Within transition-state theory on HSE06-D3(BJ)//r2SCAN+rVV10 with a CCSD(T) cluster correction, the reaction O-MoCl4* + H2O → O-MoCl3(OH)* + HCl (co-reactant's ligand exchange; following O-H* + MoCl5 → O-MoCl4* + HCl; the grafted Mo is bonded to one O of the surface) on alpha-cristobalite SiO$_{2}$ (101) surface, single silanol coverage 4.9 /nm² (surface supercell of 1.63 nm²) (remark: r2SCAN+rVV10 missed its lab check on barriers; a lower path may exist; the products lie above the transition state) is found to have a log10(k/s⁻¹) from the adsorbed state at 400 °C of 5.0.

The reaction Si2H6(g) + H* → SiH3* + SiH4(g) (exchange with a surface group; the molecule's Si atom gives one of its own H atoms to the leaving group, and takes the surface's) at a surface Si atom on H-terminated Si(001)-(2×1) under +1.5% in-plane strain (surface supercell of 2.44 nm²) was studied in transition-state theory on rev-vdW-DF2//r2SCAN+rVV10 (remark: not checked against measurements), where its log10(k/s⁻¹) from the adsorbed state at 800 °C equals 4.4 and its log10(k/s⁻¹) from the adsorbed state at 1000 °C equals 5.7.